Computed values

Compound, Space group, System, Functional, Remark, "Binding energy to the dislocation (positive if they attract, Fermi level 0.72 eV above the valence band) [eV]", "Binding energy to the dislocation (positive if they attract, Fermi level 2.96 eV above the valence band) [eV]"
SiC, P6_3mc, "lithium interstitial at the 30-degree Si-core basal-plane Shockley partial, 4H polytype, Burgers vector 1/3⟨1-100⟩, line along ⟨11-20⟩, glide plane (0001), core structure: glide set, with its core atoms paired along the line, one defect per 12.3 Å of line", HSE06 on r²SCAN geometries, the same calculation in r2SCAN missed its lab check in Si, 0.84, 0.84